| Formula | Space group | Case | Theory | Remark | Result | measured |
|---|---|---|---|---|---|---|
| TaS2 | Pa-3 | - | LDA (VWN) | - | density of states N(E) averaged over approximately E$_{F}$ ± 0.4 eV 0.883 states/eV per atom | - |
| SnPtS$_{2}$Te$_{2}$ | Imm2 | [010] axis strained uniaxially by +1% | r²SCAN | - | density of states N(E) averaged over approximately E$_{F}$ ± 0.4 eV 0.183 states/eV per atom; E$_{strained}$ − E$_{unstrained}$ 0.417 meV per atom; σ$_{uniaxial}$ (tensile > 0) 0.482 GPa | - |
| Ta$_{2}$Au$_{9}$Ni | P4/mmm | - | GGA-PBEsol | - | density of states N(E) averaged over approximately E$_{F}$ ± 0.4 eV 1.102 states/eV per atom; elastic stiffness coefficient c$_{11}$ 179.7 GPa; elastic stiffness coefficient c$_{12}$ 194.1 GPa; elastic stiffness coefficient c$_{13}$ 187.2 GPa; elastic stiffness coefficient c$_{33}$ 188.8 GPa; elastic stiffness coefficient c$_{44}$ 18.78 GPa | - |
| HfTa$_{3}$Nb$_{3}$C$_{7}$ | R3m | pressure: 5 GPa | r²SCAN | - | density of states N(E) averaged over approximately E$_{F}$ ± 0.4 eV 0.295 states/eV per atom | - |
| CeCuHf$_{2}$N$_{4}$ | Cmcm | (001) in-plane biaxial strain of +2.4% | HSE | - | density of states N(E) averaged over approximately E$_{F}$ ± 0.4 eV 0.098 states/eV per atom; spin polarisation of the electronic states near the Fermi level 58.54 %; maximum site-projected spin moment 0.841 μ_B | - |
| Ag2ZnO4 | Fd-3m | on the lattice of Cu2ZnO4 | r²SCAN | doubtful: a missing or small moment may come from starting with too little spin, or none | density of states N(E) averaged over approximately E$_{F}$ ± 0.4 eV 0.973 states/eV per atom | - |
| Ru4CoPtAl6 | P4/mmm | +1% biaxial strain in the (001) plane | AM05 | - | density of states N(E) averaged over approximately E$_{F}$ ± 0.4 eV 0.633 states/eV per atom | - |
| TaRh | Pnma | - | SCAN | - | density of states N(E) averaged over approximately E$_{F}$ ± 0.4 eV 0.721 states/eV per atom | - |
| Fe | Fm$\bar{3}$m | up-up-down-down antiferromagnetic order | r²SCAN | - | density of states N(E) averaged over approximately E$_{F}$ ± 0.4 eV 1.116 states/eV per atom; maximum site-projected spin moment 2.481 μ_B | Fe (γ (fcc)): ordered moment = 0.7 μB (for Fe, precipitates in fcc copper, 1.5-4.6 K, neutron diffraction) |
| YCrGa5 | P4/mmm | spins ferromagnetic | r²SCAN | - | density of states N(E) averaged over approximately E$_{F}$ ± 0.4 eV 0.332 states/eV per atom; spin polarisation of the electronic states near the Fermi level -10.28 %; maximum site-projected spin moment 2.807 μ_B | - |
| NiPtTe$_{10}$ | C2/m | under biaxial strain of +2% in the (001) plane, other dimensions fixed | HISS | - | density of states N(E) averaged over approximately E$_{F}$ ± 0.4 eV 0.284 states/eV per atom | - |
| Mo$_{2}$Co$_{5}$NiAl$_{4}$ | I4/mmm | - | HSE12s | - | density of states N(E) averaged over approximately E$_{F}$ ± 0.4 eV 0.280 states/eV per atom | - |
| In$_{3}$S$_{4}$ | Fd$\bar{3}$m | [001] axis strained uniaxially by -0.5% | GGA-PBEsol | - | density of states N(E) averaged over approximately E$_{F}$ ± 0.4 eV 0.326 states/eV per atom; E$_{strained}$ − E$_{unstrained}$ 0.053 meV per atom; σ$_{uniaxial}$ (tensile > 0) -0.136 GPa | - |
| Zr$_{2}$FeIr | P4/mmm | parallel spins | rev-vdW-DF2+SOC | - | density of states N(E) averaged over approximately E$_{F}$ ± 0.4 eV 0.724 states/eV per atom; maximum site-projected spin moment 1.075 μ_B; largest orbital moment magnitude on any atom 0.015 μ_B | - |
| Ga$_{2}$Sb$_{4}$N$_{3}$P$_{3}$ | P3m1 | cell parameters taken from Ga$_{2}$Al$_{4}$N$_{3}$P$_{3}$ | GGA-PBEsol | - | density of states N(E) averaged over approximately E$_{F}$ ± 0.4 eV 0.293 states/eV per atom | - |
| Ba$_{3}$Cu$_{4}$Sb$_{4}$ | C2/m | pressure: 8 GPa | r²SCAN | - | density of states N(E) averaged over approximately E$_{F}$ ± 0.4 eV 0.211 states/eV per atom | - |
| WTi$_{3}$O$_{8}$ | Immm | (001) in-plane biaxial strain of +1.2% | GGA-PBEsol | doubtful: the average over energy may be far from the value at the Fermi level itself, and can even change the other way | density of states N(E) averaged over approximately E$_{F}$ ± 0.4 eV 0.545 states/eV per atom | - |
| Zr$_{8}$Cu$_{2}$FeNi | P422 | [001]–[110] shear strain: +3.6% | BEEF-vdW | - | density of states N(E) averaged over approximately E$_{F}$ ± 0.4 eV 1.257 states/eV per atom | - |
| YIrAgAl$_{5}$ | C2/m | - | DFT-LDA | - | density of states N(E) averaged over approximately E$_{F}$ ± 0.4 eV 0.345 states/eV per atom | - |
| MoCd$_{12}$ | Im$\bar{3}$ | - | GGA-PBEsol | - | density of states N(E) averaged over approximately E$_{F}$ ± 0.4 eV 0.427 states/eV per atom | - |
| Au$_{5}$Al | Pmmn | - | WC | doubtful | density of states N(E) averaged over approximately E$_{F}$ ± 0.4 eV 0.271 states/eV per atom | - |
| Hf2TaMoGe2 | Pmc2_1 | - | r²SCAN | - | density of states N(E) averaged over approximately E$_{F}$ ± 0.4 eV 0.260 states/eV per atom | - |
| LuScNb$_{2}$Si$_{2}$ | Pmma | - | r²SCAN+SOC | - | density of states N(E) averaged over approximately E$_{F}$ ± 0.4 eV 0.723 states/eV per atom | - |
| Ca2CrP3 | P-1 | -3% biaxial strain in the (001) plane, other dimensions held | GGA-PBEsol | - | density of states N(E) averaged over approximately E$_{F}$ ± 0.4 eV 0.483 states/eV per atom; E$_{strained}$ − E$_{unstrained}$ 12.96 meV per atom; mean in-plane normal stress in the tension-positive convention -3.885 GPa | - |
| NbTa5Mo6 | Immm | +5.4% shear strain between [001] and [010] | r²SCAN | - | density of states N(E) averaged over approximately E$_{F}$ ± 0.4 eV 0.711 states/eV per atom; E$_{strained}$ − E$_{unstrained}$ 9.135 meV per atom; shearing stress (τ) 3.447 GPa | - |
| BaCrS$_{2}$ | P4/nmm | parallel spins | r²SCAN | - | density of states N(E) averaged over approximately E$_{F}$ ± 0.4 eV 0.170 states/eV per atom; spin polarisation of the electronic states near the Fermi level 99.93 %; maximum site-projected spin moment 3.307 μ_B | - |
| CoPt$_{6}$Fe$_{5}$ | Cmmm | pressure: 5 GPa | GGA-PBEsol | - | density of states N(E) averaged over approximately E$_{F}$ ± 0.4 eV 0.835 states/eV per atom; spin polarisation of the electronic states near the Fermi level -34.26 %; maximum site-projected spin moment 2.888 μ_B | - |
| Ga3Sb4BN8 | P3m1 | on the lattice of Ga3Al4BN8 | GGA-PBEsol | - | density of states N(E) averaged over approximately E$_{F}$ ± 0.4 eV 0.188 states/eV per atom | - |
| VNiAs | Pnma | - | HSE | - | density of states N(E) averaged over approximately E$_{F}$ ± 0.4 eV 0.298 states/eV per atom | - |
| HfTa$_{2}$AlC$_{4}$ | P$\bar{1}$ | - | GGA-PBEsol | - | density of states N(E) averaged over approximately E$_{F}$ ± 0.4 eV 0.194 states/eV per atom | - |
| MoSeTe | Pm | under biaxial strain of -1.5% in the (001) plane, other dimensions fixed | r²SCAN+D3(BJ) | - | density of states N(E) averaged over approximately E$_{F}$ ± 0.4 eV 0.264 states/eV per atom; E$_{strained}$ − E$_{unstrained}$ 6.926 meV per atom; mean in-plane normal stress in the tension-positive convention -3.111 GPa | - |
| Cr$_{8}$N | P4$_{2}$/mnm | cell parameters taken from V$_{8}$N | r²SCAN | - | density of states N(E) averaged over approximately E$_{F}$ ± 0.4 eV 1.005 states/eV per atom; Voigt–Reuss–Hill shear modulus 89.68 GPa; Young's modulus (Voigt–Reuss–Hill average) 223.4 GPa; elastic stiffness coefficient c$_{11}$ 252.7 GPa; elastic stiffness coefficient c$_{12}$ 111.8 GPa; elastic stiffness coefficient c$_{13}$ 66.76 GPa | - |